Within r2SCAN meta-GGA, Fe2Pd2Pt (space group Immm, No. 71) is found to have a worst-axis resistivity scaling figure of merit ρ0 × λ of 15.9 ×10⁻¹⁶ Ω m² and a charge-current spin polarization Pj of 43 %.

Within r2SCAN meta-GGA, VB (space group Pnma) is found to have a worst-axis resistivity scaling figure of merit ρ0 × λ of 21.3 ×10⁻¹⁶ Ω m².

La3P2Te (space group P-3m1) was studied in r2SCAN+rVV10, where its worst-axis resistivity scaling figure of merit ρ0 × λ equals 106 ×10⁻¹⁶ Ω m².

CaMg2Pd3 (space group P4/mmm, No. 123) was studied in r2SCAN meta-GGA, where its worst-axis resistivity scaling figure of merit ρ0 × λ equals 13.3 ×10⁻¹⁶ Ω m².

Within r2SCAN meta-GGA, GdNiAl4 (space group Cmcm) is found to have a worst-axis resistivity scaling figure of merit ρ0 × λ of 44.0 ×10⁻¹⁶ Ω m².

Within r2SCAN meta-GGA, ScCoSi2 (space group Cmcm, No. 63) is found to have a worst-axis resistivity scaling figure of merit ρ0 × λ of 31.7 ×10⁻¹⁶ Ω m².

LiLaBi (space group P6_3/mmc, No. 194) was studied in r2SCAN+rVV10, where its worst-axis resistivity scaling figure of merit ρ0 × λ equals 38.4 ×10⁻¹⁶ Ω m².

Ca6MgAl (space group I4/mmm, No. 139) was studied in r2SCAN meta-GGA, where its worst-axis resistivity scaling figure of merit ρ0 × λ equals 22.1 ×10⁻¹⁶ Ω m².